DFT results

According to DFT-PBEsol, TiRh₅ (No. 65) (uniaxial strain ∥ [001]: -1%) (remark: without LO-TO splitting) has a highest-frequency Γ mode without LO–TO splitting of 261 cm^-1.